formula, symmetry, case, method, remark, result
YSeO3F, P21/c, "substitutional Ga on the Se site, 1 of 4 replaced", SevenNet-l3i5 (machine-learned potential), -, substitution energy E_sub 0.13 eV
NaYTl2Cl6 (sodium yttrium thallium chloride), R-3, -, HSE06, -, calculated VBM–CBM gap 5.31 eV
Li2YO6I, R-3, "(11-20) facet, slab thickness = 7.7 Å", HISS, doubtful: it includes the strain energy of another functional's geometry, surface formation energy 1.69 J/m2
BaSrCdPBi, Cmc21, "(100) facet, slab thickness = 9.2 Å", HSE06, -, calculated E_g^dir 0.825 eV
HfRhSi (hafnium rhodium silicide), -, "(100) slab, thickness ~13 Å, Nb replacing the outermost Hf atoms", PBEsol, -, mean NN distance 2.488 Å; thickness between the outermost atoms 12.00 Å; nearest-neighbor distance between a substituted site and the rest of the film 2.503 Å
NbMo4, I4/m, "(101) surface, 8.6 Å film", PBEsol, -, surface formation energy 3.36 J/m2
Mg-Cu-Ga compound Mg2Cu3Ga, P63/mmc, "substitutional Li on the Ga site, 1 of 6 replaced", HSE06, -, N(E) within ~0.4 eV of E_F 0.245 states/eV per atom
Ti-V-Mo compound TiV2Mo, -, "(110) slab, thickness ~9 Å, Zr replacing the outermost Ti atoms", HISS, -, vacuum work function 4.33 eV
In4GaAlN6 (indium gallium aluminum nitride), R3, "substitutional Pb on the In site (site 2 of 2), 1 of 8 replaced", MS-B86bl, -, net spin magnetisation per cell 0.906 Bohr magnetons; maximum spin magnetic moment on a single atom 0.173 Bohr magnetons
ScHfNi, Pnma, "(001) surface, 3.8 Å film", mBEEF, -, vacuum work function 2.88 eV
Sc-Hf-Zr-Ir compound Sc3HfZr2Ir6, Cmmm, -, PBEsol, -, "speed of sound (longitudinal, polycrystalline) 4.619 km/s; polycrystalline shear wave velocity 2.361 km/s; Debye temperature from elastic constants 307.7 K"
SrBi2O4 (strontium bismuth oxide), C2/m, -, vdW-DF-C09, -, calculated largest E_g near the Fermi energy 2.590 eV; calculated ε(lowest unoccupied) − ε(highest occupied) 2.590 eV
B1 NpSe, -, "(001) facet, slab thickness = 11.4 Å", LDA+SOC, doubtful: it includes the strain energy of another functional's geometry, surface formation energy 1.00 J/m2
MoW3Te8 (molybdenum tungsten telluride), Pm, -, PET-MAD-S 1.6 (machine-learned potential), doubtful: it includes the strain energy of another functional's geometry, mixing enthalpy with respect to P21/m MoTe2 and P21/m WTe2 1.666 meV per atom
Hf-Pd-In compound HfPd2In, -, "(110) slab, thickness t ≈ 10 Å", PBEsol, -, lattice parameter a 4.736 Å; b-axis length 6.326 Å; mean NN distance 2.720 Å; thickness between the outermost atoms 7.395 Å
Hf2ZrN, Pnna, -, PBEsol, -, "N(E) within ~0.4 eV of E_F 0.638 states/eV per atom; G_Hill 90.12 GPa; polycrystalline Young's modulus (Hill) 224.2 GPa; ν_H 0.244; speed of sound (longitudinal, polycrystalline) 4.893 km/s; polycrystalline shear wave velocity 2.847 km/s"
alpha-TeO2, P41212, "Cd substituting for Te, 1 in 16", PBEsol, -, substitution energy E_sub 2.18 eV
FeGaGe (iron gallium germanide), Fddd, "(010) facet, slab thickness = 8.5 Å", r2SCAN, -, net magnetic moment μ 0.71 μB/atom
MnCoO4 (manganese cobalt oxide), Imma, "(110) facet, slab thickness = 4.0 Å", r2SCAN, doubtful, mean NN distance 1.766 Å; separation of the film's two opposite outermost atomic planes 2.236 Å; shortest interatomic contact 1.745 Å
TiS, P63/mmc, "(11-20) surface, 4.8 Å film", r2SCAN, -, mean NN distance 2.377 Å; separation of the film's two opposite outermost atomic planes 3.566 Å; shortest interatomic contact 2.329 Å
Al6PAs5, Cm, "(010) facet, slab thickness = 6.0 Å", LDA, -, E_vac − E_CBM 5.32 eV
Au-Mg compound Au3Mg4, Fmmm, -, PBEsol, -, N(E) within ~0.4 eV of E_F 0.316 states/eV per atom
A15 Mo3Ir, -, "substitutional Ta on the Mo site, doped with 16.7% tantalum", PBEsol, -, N(E) within ~0.4 eV of E_F 1.042 states/eV per atom
Mn-Fe-Pt-Ni compound Mn2Fe3Pt2Ni3, P4mm, -, r2SCAN, not the ground state, N(E) within ~0.2 eV of E_F 0.735 states/eV per atom; spin polarization P close to the Fermi level -58.01 %; maximum spin magnetic moment on a single atom 4.071 Bohr magnetons